Simulation summary

Task: estimate the LDA result for CuIrIn4 (P4/mmm) (remark: doubtful).
Answer: enthalpy of mixing ΔH_mix from the Fm-3m end members IrIn2 and CuIn2 -7.018 meV/atom